{"compound": "orthorhombic Cd₂Sr(110) surface", "space_group": "Imma, no. 74", "system": "4.3 Å thick film", "method": "WC", "remark": "doubtful", "density of states within about 0.2 eV of the Fermi energy [states/eV per atom]": 0.378}
{"compound": "tetragonal AlZn₄Cu₄", "space_group": "I4/mmm, no. 139", "system": "gold-for-zinc substitution (Au(Zn)), 1-in-12 replacement", "method": "DFT-LDA", "remark": "doubtful: it includes the strain energy of another functional's geometry", "substitutional energy [eV]": -0.26}
{"compound": "monoclinic Ga₄Se₃Te₃", "space_group": "Cm, no. 8", "method": "HSE", "calculated band gap [eV]": 1.61}
{"compound": "ScGe2", "space_group": "Cmcm", "system": "(100) surface, 5.8 Å film", "method": "optB86b-vdW", "remark": "doubtful: it includes the strain energy of another functional's geometry", "surface energy σ [J m⁻²]": 1.65}